LAK ΔSCF on r2SCAN geometries gives an O atom (of a hydroxyl; neighbours Ga at 2.07 Å (which has 5 O), Zn at 2.15 Å (4 O), In at 2.46 Å (5 O); H at 0.970 Å; 0.97 Å from the defect) at interstitial H (charge -1; as a hydroxyl; nearest metals Ga at 2.4 Å, Zn at 2.6 Å, In at 2.8 Å, Zn at 3.3 Å and Zn at 3.4 Å) in low-density a-InGaZnO4 model with ρ = 4.75 g·cm⁻³ (remark: a learned potential made the glass; metals trap two of the electrons, and in HSE06 such forms are almost never as stable as charge +1; includes a lasting rearrangement of the glass; without the cell's charged background, about 0.2 eV higher per unit of positive charge) a core-level O 1s binding-energy shift (relative to its element's mean in the defect-free film) of 1.47 eV.